Simulation summary

CH2/Ir(211) | rev-vdW-DF2 | d_min(C–Ir), adsorbate C to surface Ir 2.06 Å | d_C–H of the adsorbed species 1.10 Å